r²SCAN gives trigonal Nb6Mg3O11 (P-3m1, #164) an electron mass m* in the basal (ab) plane of 1.4 m0 and an effective mass of electrons along the crystallographic c axis of 1.4 m0.